Simulation summary

Al$_{2}$PtSr [R$\bar{3}$m, #166], neutral B interstitial (B$_{i}$), 32-atom simulation cell | TASK | density of states within about 0.4 eV of the Fermi level 0.344 states/eV per atom
MoNb$_{4}$S$_{10}$ [R3m, #160], neutral vacancy on the Nb sublattice (V$_{Nb}$) (site 3 of 4), 45-atom simulation cell | r2SCAN-L | density of states within about 0.4 eV of the Fermi level 0.491 states/eV per atom